DFT results

## Ag8Au (I4/mmm), +0.5% biaxial strain in the (001) plane
DFT (r2SCAN) results
εzz (z normal to the (001) plane): -0.737 %

## Cu3CoSc4 (P4/mmm), -1.2% biaxial strain in the (001) plane
DFT-PBEsol results
εzz (z normal to the (001) plane): 1.479 %

## Y6In3O2 (I4/mmm), +2.4% biaxial strain in the (001) plane
DFT (r2SCAN) results
εzz (z normal to the (001) plane): -1.949 %

## LaCaSe2 (P4/mmm), +0.75% biaxial strain in the (001) plane
DFT (r2SCAN) results
εzz (z normal to the (001) plane): -0.197 %

## Zn2Cd2MgO5 (I-4m2), -1.6% biaxial strain in the (001) plane
DFT (r2SCAN) results
εzz (z normal to the (001) plane): 2.330 %

## zirconium germanate (P4/nbm), +2% biaxial strain in the (001) plane
hybrid DFT (HSE06) results
εzz (z normal to the (001) plane): -1.187 %

## magnesium orthogermanate (I-42d), +3% biaxial strain in the (001) plane
hybrid DFT (HSE06) results
εzz (z normal to the (001) plane): -3.167 %

## Sr3Ru2O7 (I4/mmm), -1.6% biaxial strain in the (001) plane
DFT (r2SCAN) results
εzz (z normal to the (001) plane): 1.060 %

## VZn2Se4 (I-4), +2.4% biaxial strain in the (001) plane
DFT (r2SCAN) results
εzz (z normal to the (001) plane): -2.556 %

## ordered Mg0.5Zn0.5O (I-42d), +0.75% biaxial strain in the (001) plane
DFT-PBEsol results
εzz (z normal to the (001) plane): -1.123 %

## AlCo2Ta2 (P4/mbm), +1.5% biaxial strain in the (001) plane
DFT (r2SCAN) results
εzz (z normal to the (001) plane): -1.658 %

## Hg2ZrSb (I-4m2), -0.8% biaxial strain in the (001) plane
DFT (r2SCAN) results
εzz (z normal to the (001) plane): 0.783 %

## ordered Cd0.8Zn0.2S (I-4m2), -2.4% biaxial strain in the (001) plane
DFT (r2SCAN) results
εzz (z normal to the (001) plane): 3.292 %

## Pd6SbTe2 (I4mm), +1% biaxial strain in the (001) plane
DFT (r2SCAN) results
εzz (z normal to the (001) plane): -1.231 %

## La2Pt3ZnSn4 (P-4m2), -1.5% biaxial strain in the (001) plane
DFT (r2SCAN) results
εzz (z normal to the (001) plane): 2.402 %

## Ti5MoCo4 (P4/mmm), +1.5% biaxial strain in the (001) plane
DFT (r2SCAN) results
εzz (z normal to the (001) plane): -0.998 %

## silicon carbide (P-4m2), +1% biaxial strain in the (001) plane
DFT (r2SCAN) results
εzz (z normal to the (001) plane): -0.728 %

## Hf2VIn (P4/mmm), +1% biaxial strain in the (001) plane
DFT (r2SCAN) results
εzz (z normal to the (001) plane): -1.396 %

## Zn2Pt5Nb (I4/mmm), -3% biaxial strain in the (001) plane
DFT (r2SCAN) results
εzz (z normal to the (001) plane): 3.800 %

## RuTiTaO6 (P42nm), -0.5% biaxial strain in the (001) plane
DFT (r2SCAN) results
εzz (z normal to the (001) plane): 0.545 %

## La2InO2 (I4/mmm), +1.6% biaxial strain in the (001) plane
DFT (r2SCAN) results
εzz (z normal to the (001) plane): -3.887 %

## Sn2LaKO6 (I-42m), -2% biaxial strain in the (001) plane
DFT (r2SCAN) results
εzz (z normal to the (001) plane): 1.573 %

## CuRuCaSi2 (I-4m2), -0.5% biaxial strain in the (001) plane
DFT (r2SCAN) results
εzz (z normal to the (001) plane): 0.486 %

## ZrAl3-type InPd3, -1% biaxial strain in the (001) plane
DFT (r2SCAN) results
εzz (z normal to the (001) plane): 1.500 %

## BaSrTi2O6 (P4/mmm), -0.8% biaxial strain in the (001) plane
DFT (r2SCAN) results
εzz (z normal to the (001) plane): 0.545 %

## Al4Hf2Y (I4/mmm), -0.8% biaxial strain in the (001) plane
DFT (r2SCAN) results
εzz (z normal to the (001) plane): 0.597 %

## Au5Zn3 (P4/mmm), +0.5% biaxial strain in the (001) plane
DFT (r2SCAN) results
εzz (z normal to the (001) plane): -0.723 %

## ordered Mg0.5Zn0.5S (P-4m2), +0.75% biaxial strain in the (001) plane
DFT-PBEsol results
εzz (z normal to the (001) plane): -0.968 %

## CuAl2-type iron distannide, -0.8% biaxial strain in the (001) plane
DFT-PBEsol results
εzz (z normal to the (001) plane): 0.426 %

## U4Ir4TlIn (P4/m), +1.5% biaxial strain in the (001) plane
DFT-PBEsol results
εzz (z normal to the (001) plane): -1.906 %

## Zn3Hf5 (P4/mmm), -3% biaxial strain in the (001) plane
DFT (r2SCAN) results
εzz (z normal to the (001) plane): 4.619 %

## CoRuSi (P4/nmm), +1.5% biaxial strain in the (001) plane
DFT-PBEsol results
εzz (z normal to the (001) plane): -1.109 %